DFT results

Formula  Space group  Case  Method  Remark  Result
Pb5S4Se  C2/m  -1.5% biaxial strain in the (001) plane  SevenNet-l3i5 (machine-learned potential)  -  volume 27 Å³ per atom
gamma-Ge₃N₄  Fd-3m  -  DFT-PBEsol  -  electron effective mass 0.39 electron masses
Ag₃CuNi₂Sn₂  P-4m2  +1.6% uniaxial deformation along [100], cell otherwise fixed  DFT (LDA)  -  density of states within about 0.2 eV of the Fermi level 0.476 states/eV per atom
Hf₂C  R-3m  -  DFT-r2SCAN  -  density of states within about 0.2 eV of the Fermi level 0.569 states/eV per atom; mean Fermi velocity 3.881 10⁵ m/s
HfW₂N₃  I4/mmm  -  MACE-MPA-0 (machine-learned potential)  -  volume 11 Å³ per atom
ordered Ga₀.₅Al₀.₅P  R3m  -  r²SCAN+rVV10  doubtful: it includes the strain energy of another functional's geometry  formation energy -0.6 eV per atom
WN₂  P-6m2  -1% uniaxial strain parallel to [1-100]  DFT-PBEsol  -  mean transverse strain 0.212 %
MgCdSn2O4  Pm  -  MACE-MPA-0 (machine-learned potential)  -  shear modulus (Hill average) 15.60 GPa; Young's modulus (Hill average) 42.28 GPa; Poisson's ratio (Hill average) 0.355; longitudinal speed of sound in a polycrystal 3.548 km/s; transverse speed of sound in a polycrystal 1.680 km/s; elastic Debye temperature 221.2 K